Compound	System	Theory	Remark	Result
cubic GaAs	gallium on the arsenic site next to gallium on the arsenic site, charge -1, spin 1/2, about C1 symmetry, nucleus: As with 4 Ga at 2.45 to 2.47 Å, 3.99 Å from the atom with the most spin	HSE06	sensitive to the k-mesh	quadrupole coupling eQVzz/h of ⁷⁵As -10.9 MHz; field-gradient asymmetry η 0.50; net spin on the atom (in its Voronoi cell) 0.036 electrons; net s spin on the atom (in its PAW sphere) 0.001 electrons; net p spin on the atom (in its PAW sphere) 0.021 electrons
polar o-HfO2 with 6.25% of the cations replaced by La and 1.56% of the O sites left vacant as compensation	(111) film at -2% biaxial strain, one quasi-random Hf30La2O63 cell, uniform polarization reversal with the polar and spacer layers swapping roles	r²SCAN+rVV10	this method missed its lab check; real films switch at far lower fields	intrinsic coercive field from the path's steepest slope (forward) 8.6 MV/cm; intrinsic coercive field from the path's steepest slope (backward) 8.4 MV/cm
amorphous In-Zn-O with In:Zn = 1:5	O atom (bonded to 2 In and 2 Zn; 2.42 Å from the defect) at an O vacancy (charge +2; the missing O was bonded to 2 In and 2 Zn; nearest metals In at 2.2 Å, Zn at 2.2 Å, In at 2.4 Å, Zn at 2.5 Å and Zn at 3.2 Å)	LAK on r²SCAN geometries	such values missed their lab check; a learned potential made the glass; the structure isn't a minimum in HSE06	quadrupole coupling C_Q of ¹⁷O 3.02 MHz
a-InGaZnO (In:Ga:Zn = 1:4:1)	O atom (bonded to 3 Ga; 2.62 Å from the defect) at interstitial H (charge -1; as a hydroxyl; nearest metals Zn at 2.4 Å, Ga at 2.4 Å, Ga at 2.4 Å, Ga at 2.5 Å and Ga at 2.7 Å)	LAK on r²SCAN geometries	such values missed their lab check; a learned potential made the glass; metals trap two of the electrons, and in HSE06 such forms are almost never as stable as charge +1; includes a lasting rearrangement of the glass	quadrupole coupling C_Q of ¹⁷O 6.04 MHz